First-principles data

| Formula | Space group | Case | Functional | Result |
|---|---|---|---|---|
| Sb2S3 | C2/m | (100) surface, ending in S over SbS | r2SCAN+rVV10 | E_surf 0.1 J/m2 |
| BaCoO2 | P3121 | (10-10) surface, ending in CoO over Ba | r2SCAN+U | bulk CBM minus lowest unoccupied surface-state energy 0.87 eV; directionally averaged tensile surface stress -0.8 N/m |